Compound; Functional; Remark; Thermodynamic energy threshold E_thr at 0 K [eV]
the gas-phase ion-pair formation e⁻ + AlH2(OEt) → AlH2⁻ + OEt⁺ (rearranged) + e⁻; PBE0-D3(BJ)//ωB97X-D3(BJ); not checked against measurements; 10.03
gas-phase dissociative ionization e⁻ + Ru(allyl)Br(CO)3 → Ru(allyl)Br(CO)2 + CO⁺ + 2 e⁻; B2GP-PLYP-D3(BJ)//ωB97X-D3(BJ); not checked against measurements; 15.66
the gas-phase ion-pair formation e⁻ + RhCl(CO)3 → RhCl(CO)2⁻ + CO⁺ + e⁻; B2GP-PLYP-D3(BJ)//ωB97X-D3(BJ); not checked against measurements; 12.97
gas-phase dissociative ionization e⁻ + YCl2(OiPr) → YCl(OiPr)⁺ + Cl + 2 e⁻; r²SCAN-D4//ωB97X-D3(BJ); not checked against measurements; 11.11
the gas-phase dissociative electron attachment e⁻ + SiCl2(OSiMe3) → SiCl(OSiMe3) + Cl⁻; PBE0-D3(BJ)//ωB97X-D3(BJ); not checked against measurements; -0.57
gas-phase dissociative ionization e⁻ + ZnH(OiPr) → ZnH + OiPr⁺ (rearranged) + 2 e⁻; ωB97M-V//ωB97X-D3(BJ); "not checked against measurements; unsure, as CCSD(T) disagrees"; 9.33
gas-phase dissociative ionization e⁻ + WCl5(NHMe) → WCl5⁺ + NHMe + 2 e⁻; r²SCAN-D4//ωB97X-D3(BJ); not checked against measurements; 10.65
gas-phase dissociative electron attachment e⁻ + Mg(allyl)2 → Mg(allyl) + allyl⁻; B2GP-PLYP-D3(BJ)//ωB97X-D3(BJ); not checked against measurements; 1.72